First-principles data

potassium bismuth disulfide, (11-20) film, about 10 Å thick, with Na for the outermost K
functional: LDA
ionization potential: 5.02 eV

Mg2ZnO3 (space group C2/m)
functional: PBE+D3(BJ)
theoretical smallest direct gap: 3.022 eV

InLiO (110) (space group P4/mmm, tetragonal), 10.4 Å film
functional: LDA
mean distance to the nearest neighbour: 2.059 Å
distance between the film's outermost nuclei: 8.765 Å
shortest distance between two atoms: 1.920 Å

argutite (germanium oxide), (101) slab, 12.1 Å film
functional: r2SCAN
surface energy: 1.77 J/m²

ordered WTaS1.5Te1.5Se (space group P3m1, trigonal)
functional: rVV10
volume: 22.9 Å³ per atom

lanthanum yttriate (11-20) (space group P3m1, trigonal), 3.8 Å film
functional: rev-vdW-DF2
theoretical smallest direct gap: 2.872 eV

Ti3S4 (0001) (space group P63/m, hexagonal), 8.4 Å film
functional: PBEsol
mean distance to the nearest neighbour: 2.349 Å
distance between the film's outermost nuclei: 7.377 Å
shortest distance between two atoms: 2.291 Å

ordered Sn0.125Si0.875 (space group Cmm2, orthorhombic)
functional: HSEsol
theoretical widest gap near the Fermi level: 0.642 eV
theoretical gap between filled and empty levels: 0.642 eV